Task: estimate the DFT-PBEsol result for K substituting for Ba in Ba2OsHO6 [Cm] (1 in 10) (remark: not the ground state; doubtful: the moment doesn't fit the electron count, so bands are partly filled on this k-mesh).
Answer: M$_{tot}$ per cell 3.85 μB and maximum spin magnetic moment on a single atom 0.363 μB

Task: estimate the DFT (r2SCAN) result for Mn on the Zn site (site 2 of 3) in Cd$_{3}$Se$_{2}$Te$_{4}$Zn$_{3}$ [P3m1] (1-in-9 replacement).
Answer: M$_{tot}$ per cell 5 μB and maximum spin magnetic moment on a single atom 4.491 μB

Task: estimate the DFT (LDA) result for a neutral P vacancy (next to 2 Al and 2 Ga) in Ga3Al4P7 [R3] (28-atom cell) (remark: doubtful).
Answer: M$_{tot}$ per cell 0.161 μB and maximum spin magnetic moment on a single atom 0.039 μB

Task: estimate the hybrid DFT (HSE06) result for Na on the Ba site (site 2 of 2) in hexagonal BaFeO$_{3}$ (1-in-6 replacement).
Answer: M$_{tot}$ per cell 23 μB and maximum spin magnetic moment on a single atom 4.069 μB

Task: estimate the DFT (r2SCAN) result for a neutral Mg vacancy in ordered Rb$_{0.5}$K$_{0.5}$MgBi [P4mm] (24-atom supercell) (remark: doubtful: the moment doesn't fit the electron count, so bands are partly filled on this k-mesh).
Answer: M$_{tot}$ per cell 1.111 μB and maximum spin magnetic moment on a single atom 0.171 μB

Task: estimate the BEEF-vdW result for a neutral Cu interstitial in Lu2GeSiO7 [Cm] (33-atom cell).
Answer: M$_{tot}$ per cell 0.999 μB and maximum spin magnetic moment on a single atom 0.225 μB

Task: estimate the TASK result for Ti substituting for Sc in Sc2C3N6 [R-3c] (1 in 8).
Answer: M$_{tot}$ per cell 1.002 μB and maximum spin magnetic moment on a single atom 0.941 μB

Q: What does SCAN+rVV10 give for Mo on the Si site in copper(II) metasilicate (CuSiO$_{3}$) [Pmma] (1-in-8 replacement) (remark: not the ground state)?
A: The M$_{tot}$ per cell is 8 μB and the maximum spin magnetic moment on a single atom is 0.716 μB.